Calculated properties

[r²SCAN] V2Sc2C3 in C2/m: quadrupole coupling size (V) = 10.1 MHz, highest NQR line (V) = 2.11 MHz
[r²SCAN] PtPd2Mn2 in Immm: quadrupole coupling size (Pd) = 36.6 MHz, highest NQR line (Pd) = 10.8 MHz